Compound; Symmetry; System; Method; Remark; Result
Ba2Te3; P-1; holes; r2SCAN+SOC; The undoped crystal's own electrons and holes change the coefficient by 10 μV/K or more up to 10¹⁸ per cm³ at 900 K, and the second set's often at heavier doping and lower temperature too. Those values hang on the gap, and on giving electrons and holes the same relaxation time. r2SCAN usually makes a gap too narrow. HSE06 gives these bands a gap of 1.41 eV; "thermoelectric power at 900 K and a carrier density of 1e+18 cm⁻³ 333 uV/K; thermoelectric power at 900 K and a carrier density of 1e+19 cm⁻³ 528 uV/K; thermoelectric power at 900 K and a carrier density of 1e+20 cm⁻³ 338 uV/K; thermoelectric power at 900 K and a carrier density of 1e+21 cm⁻³ 151 uV/K"
SrBiGaO5; C2/c; holes; r2SCAN+SOC; -; "thermoelectric power at 900 K and a carrier density of 1e+18 cm⁻³ 814 uV/K; thermoelectric power at 900 K and a carrier density of 1e+19 cm⁻³ 618 uV/K; thermoelectric power at 900 K and a carrier density of 1e+20 cm⁻³ 419 uV/K; thermoelectric power at 900 K and a carrier density of 1e+21 cm⁻³ 221 uV/K"
monoclinic CsHSO4; -; conduction electrons; HSE06+SOC; -; "thermoelectric power at 900 K and a carrier density of 1e+18 cm⁻³ -544 uV/K; thermoelectric power at 900 K and a carrier density of 1e+19 cm⁻³ -348 uV/K; thermoelectric power at 900 K and a carrier density of 1e+20 cm⁻³ -164 uV/K"
Li4Ca3Si2N6; C2/m; p-type transport; r2SCAN+SOC; -; "thermoelectric power at 900 K and a carrier density of 1e+18 cm⁻³ 718 uV/K; thermoelectric power at 900 K and a carrier density of 1e+19 cm⁻³ 520 uV/K; thermoelectric power at 900 K and a carrier density of 1e+20 cm⁻³ 323 uV/K; thermoelectric power at 900 K and a carrier density of 1e+21 cm⁻³ 135 uV/K"
AlSiP; R3m; conduction electrons; HSE06+SOC; -; "thermoelectric power at 900 K and a carrier density of 1e+18 cm⁻³ -693 uV/K; thermoelectric power at 900 K and a carrier density of 1e+19 cm⁻³ -495 uV/K; thermoelectric power at 900 K and a carrier density of 1e+20 cm⁻³ -298 uV/K; thermoelectric power at 900 K and a carrier density of 1e+21 cm⁻³ -114 uV/K"
Ga(IO3)3; P63; holes; r2SCAN+SOC; The holes are so heavy that they may hop rather than move in bands, which the calculation assumes; "thermoelectric power at 900 K and a carrier density of 1e+18 cm⁻³ 868 uV/K; thermoelectric power at 900 K and a carrier density of 1e+19 cm⁻³ 670 uV/K; thermoelectric power at 900 K and a carrier density of 1e+20 cm⁻³ 472 uV/K; thermoelectric power at 900 K and a carrier density of 1e+21 cm⁻³ 273 uV/K"
Ag2Mg2TeO6; C2/m; p-type transport; r2SCAN+SOC; -; "thermoelectric power at 900 K and a carrier density of 1e+18 cm⁻³ 736 uV/K; thermoelectric power at 900 K and a carrier density of 1e+19 cm⁻³ 538 uV/K; thermoelectric power at 900 K and a carrier density of 1e+20 cm⁻³ 340 uV/K; thermoelectric power at 900 K and a carrier density of 1e+21 cm⁻³ 152 uV/K"
Ca2Bi2Se5; P-3m1; p-type transport; HSE06+SOC; -; "thermoelectric power at 900 K and a carrier density of 1e+18 cm⁻³ 250 uV/K; thermoelectric power at 900 K and a carrier density of 1e+19 cm⁻³ 353 uV/K; thermoelectric power at 900 K and a carrier density of 1e+20 cm⁻³ 172 uV/K; thermoelectric power at 900 K and a carrier density of 1e+21 cm⁻³ 86 uV/K"